Computed values

formula; space group; system; theory; remark; result
intermetallic Pt5In; C2/m, #12; -; r²SCAN; -; DOS within ~0.4 eV of E_F 0.855 states/eV per atom
Ti2Ge2O7; C2/m, #12; -; AM05; -; "DOS within ~0.4 eV of E_F 0.437 states/eV per atom; electron spin polarization in an energy window around E_F 4.97 %; highest spin magnetic moment among all atomic sites 0.130 Bohr magnetons"
YScSn2; Pm; -; HSE06; -; DOS within ~0.4 eV of E_F 0.458 states/eV per atom
Ga3N2As; P3m1, #156; +1% equibiaxial strain in (10-10); r²SCAN+rVV10+SOC; -; "DOS within ~0.4 eV of E_F 0.089 states/eV per atom; total energy per atom referenced to zero strain 2.283 meV per atom; ⟨σ_∥⟩ (tension positive) 2.412 GPa"
LaCo2As2; Fmmm; -; r²SCAN; -; "DOS within ~0.4 eV of E_F 0.529 states/eV per atom; electron spin polarization in an energy window around E_F -3.52 %; highest spin magnetic moment among all atomic sites 1.035 Bohr magnetons"
intermetallic TiZn; P4/mmm, #123; -; HSE06; -; "DOS within ~0.4 eV of E_F 0.407 states/eV per atom; electron spin polarization in an energy window around E_F 9.95 %; highest spin magnetic moment among all atomic sites 0.873 Bohr magnetons"
La6Sb3Se2S; C2/m, #12; -; HSE06; -; DOS within ~0.4 eV of E_F 0.350 states/eV per atom
intermetallic Rh6ZnAgGa4; I4/mmm, #139; -; r²SCAN; -; "DOS within ~0.4 eV of E_F 0.325 states/eV per atom; frequency of the highest optical mode at Γ in the computed cell 249.6 cm^-1; excess enthalpy over a mechanical mixture of P4/mmm Rh3ZnGa2 and P4/mmm Rh3AgGa2 19.19 meV per atom"
intermetallic HfPt2Ni; P4/mmm, #123; -; HSE06; -; DOS within ~0.4 eV of E_F 0.141 states/eV per atom
strontium oxide (SrO4); C2/c, #15; -; r²SCAN; -; "DOS within ~0.4 eV of E_F 0.938 states/eV per atom; frequency of the highest optical mode at Γ in the computed cell 1233 cm^-1"
zirconium molybdenum telluride (ZrMoTe4); Pmmn, #59; -; HSE06; -; DOS within ~0.4 eV of E_F 0.402 states/eV per atom
Ru2NiPdP2; P-4m2; -; BEEF-vdW; doubtful; DOS within ~0.4 eV of E_F 0.560 states/eV per atom